PET-MAD-S 1.6 (machine-learned potential) predicts that HfSnSe2Te2 [C2/m] (remark: doubtful: it relaxed to a cell whose proportions differ from the given one's by over 8%) has an enthalpy of formation of -0.8 eV atom⁻¹.

DFT-LDA gives Sc3AlO [Cmmm, orthorhombic] an enthalpy of formation of -1.6 eV atom⁻¹.

HSE06 hybrid DFT gives ZnAl2HfN4 [I-42m, tetragonal] an enthalpy of formation of -1.2 eV atom⁻¹.

SCAN predicts that LaHI2 [R3m, rhombohedral] (remark: doubtful: it includes the strain energy of another functional's geometry) has an enthalpy of formation of -1.6 eV atom⁻¹.

HSE06 hybrid DFT predicts that WNbCSi [Pmm2, orthorhombic] (remark: doubtful: it includes the strain energy of another functional's geometry) has an enthalpy of formation of -0.1 eV atom⁻¹.

TM predicts that ScPtAu [I4mm] has an enthalpy of formation of -0.8 eV atom⁻¹.

optB88-vdW gives NbTiSi2 [Amm2, orthorhombic] an enthalpy of formation of -0.6 eV atom⁻¹.

WC predicts that Ga2Al3PBi4 [R3m, rhombohedral] (remark: doubtful: it includes the strain energy of another functional's geometry) has an enthalpy of formation of 0.0 eV atom⁻¹.

DFT (PBEsol) gives Ga2CS [P-4m2, tetragonal] an enthalpy of formation of -0.1 eV atom⁻¹.

DFT (PBEsol) predicts that Na2ZnSiSe4 [I-42m, tetragonal] has an enthalpy of formation of -0.8 eV atom⁻¹.

HSE06 hybrid DFT predicts that Hg4ZnS4Te [Imm2, orthorhombic] has an enthalpy of formation of -0.4 eV atom⁻¹.

MS-B86bl gives Zn2SnSiSb2P2 [P1, triclinic] an enthalpy of formation of -0.1 eV atom⁻¹.

r2SCAN meta-GGA predicts that Cs3KAu2As2 [Pm] has an enthalpy of formation of -0.6 eV atom⁻¹.

r2SCAN meta-GGA gives Cu2CoSiS4 [Pc] (remark: not the ground state) an enthalpy of formation of -0.6 eV atom⁻¹.

As measured, VSi2 (P6222) has a formation enthalpy of -125.52 kJ/mol (298 K). mBEEF gives VSi2 [Fm-3m] an enthalpy of formation of 0.4 eV atom⁻¹.

r2SCAN meta-GGA predicts that In2SnS [I-42d, tetragonal] has an enthalpy of formation of -0.3 eV atom⁻¹.

HSE06 hybrid DFT gives Pt4Pd3Al [I4/mmm, tetragonal] an enthalpy of formation of -0.5 eV atom⁻¹.

r2SCAN meta-GGA predicts that Ge2Sn3Si2C [Amm2, orthorhombic] has an enthalpy of formation of 0.5 eV atom⁻¹.

r2SCAN+D3(BJ)-ATM gives ZnGa2S2Te2 [C2, monoclinic] an enthalpy of formation of -0.7 eV atom⁻¹.

DFT-LDA gives Tl3NbO4 [Imm2] an enthalpy of formation of -1.8 eV atom⁻¹.

optB86b-vdW gives BaSr2GaO [P4/mmm] an enthalpy of formation of -1.3 eV atom⁻¹.

r2SCAN meta-GGA predicts that Sc2C [Fd-3m, cubic] has an enthalpy of formation of -0.6 eV atom⁻¹.

r2SCAN meta-GGA gives In2Al2As3Sb [Pmm2, orthorhombic] an enthalpy of formation of -0.4 eV atom⁻¹.

DFT-LDA gives InGaBSb3 [Cm, monoclinic] (remark: doubtful: it includes the strain energy of another functional's geometry) an enthalpy of formation of 0.2 eV atom⁻¹.

SevenNet-l3i5 (machine-learned potential) predicts that NbMoGe2Si2 [Amm2] has an enthalpy of formation of -0.3 eV atom⁻¹.

rev-vdW-DF2 gives Pd7Sb [Fm-3m, cubic] (remark: doubtful: it includes the strain energy of another functional's geometry) an enthalpy of formation of -0.1 eV atom⁻¹.

SevenNet-l3i5 (machine-learned potential) predicts that PtAlO4 [Cmmm] has an enthalpy of formation of -1.4 eV atom⁻¹.

TM gives K3Sc3Se2STe3 [Cm, monoclinic] an enthalpy of formation of -1.5 eV atom⁻¹.

WC predicts that YZn4Ag [F-43m, cubic] has an enthalpy of formation of -0.2 eV atom⁻¹.

PET-OMat-S (machine-learned potential) predicts that InAl3B2P6 [P3m1, trigonal] has an enthalpy of formation of -0.2 eV atom⁻¹.

r2SCAN meta-GGA gives TiGeO4 [P21212, orthorhombic] an enthalpy of formation of -2.5 eV atom⁻¹.

r2SCAN+rVV10+SOC predicts that BeHgMg2S4 [R3m] has an enthalpy of formation of -1.1 eV atom⁻¹.